Computed values

ScNbH2 [Pmmm], +1.6% uniaxial strain along [100] by GGA-PBEsol (remark: without LO-TO splitting) → top zone-centre optical mode 1438 cm-1
Ni-In compound NiIn<sub>2</sub> [Fm-3m, no. 225] by GGA-PBEsol (remark: without LO-TO splitting) → top zone-centre optical mode 182 cm-1
Cs<sub>2</sub>ClBr [P4/mmm, no. 123] by LDA (remark: without LO-TO splitting) → top zone-centre optical mode 137 cm-1
GeSi<sub>2</sub> [Imm2, no. 44], (001) plane strained biaxially by +1.6%, remaining dimensions unchanged by Tersoff (force field) (remark: without LO-TO splitting) → top zone-centre optical mode 491 cm-1
Ca<sub>3</sub>ZrTi<sub>2</sub>O<sub>9</sub> (calcium zirconium titanium oxide) [P4/mmm, no. 123] by MACE-MPA-0 (machine-learned potential) (remark: without LO-TO splitting) → top zone-centre optical mode 839 cm-1
Pb<sub>5</sub>Hg<sub>3</sub>S<sub>4</sub>Se<sub>4</sub> [R3m, no. 160] by PET-OMat-S (machine-learned potential) (remark: without LO-TO splitting) → top zone-centre optical mode 241 cm-1
Sn<sub>2</sub>PbSi (tin lead silicide) [R3m, no. 160] by SevenNet-l3i5 (machine-learned potential) (remark: without LO-TO splitting) → top zone-centre optical mode 296 cm-1
B3 AlP by GGA-PBEsol (remark: without LO-TO splitting) → top zone-centre optical mode 434 cm-1 [experiment: zone-centre TO phonon = 54.5 meV, or 440 cm⁻¹ (zincblende)]